Calculated properties

| Crystal | Symmetry | Case | Theory | Remark | Result |
|---|---|---|---|---|---|
| monoclinic Ni4AlSi3(111) surface | Pm, #6 | spin polarisation off | DFT-r2SCAN | - | γ_surf 1.88 J/m2 |
| monoclinic SbO(AsO4) | C2/c, #15 | - | r2SCAN+rVV10 | - | E_form -1.43 eV/atom |
| orthorhombic Ca3SnO5 | Cmc2_1, #36 | spin polarisation off | DFT-r2SCAN | - | E_form -2.80 eV/atom |
| TiSnWO7 | P21 | - | r2SCAN+rVV10 | - | E_form -2.51 eV/atom |
| ordoñezite (ZnSb2O6) | - | (100) face | DFT-r2SCAN | - | γ_surf 1.33 J/m2 |
| In3O5 | P21/c | - | DFT-r2SCAN | the magnetic order is undecided | max. atomic moment 0.56 μB; volume magnetization μ_0M 0.00 T; energy of the lowest non-ferromagnetic order relative to the ferromagnetic state -1 meV per magnetic atom |
| orthorhombic SrBr2(101) surface | Pnma, #62 | - | DFT-r2SCAN | - | γ_surf 0.16 J/m2 |
| orthorhombic Ta3Ru5 | Pbam, #55 | - | DFT-r2SCAN | - | E_form -0.40 eV/atom |